Calculated properties

## LiNO3 [R-3c]
HSE06 results
theoretical min. direct gap: 5.48 eV

## Mo2O3 [Pbcn]
r²SCAN+U results
theoretical min. direct gap: 3.40 eV

## tungsten dioxide [No. 194]
r²SCAN+U results
theoretical min. direct gap: 1.93 eV

## CsAlO2 [Cmce]
r²SCAN0 results
theoretical min. direct gap: 6.77 eV
ρ: 4.35 g/cc
E_hull (compound itself excluded from the hull): 37 meV atom⁻¹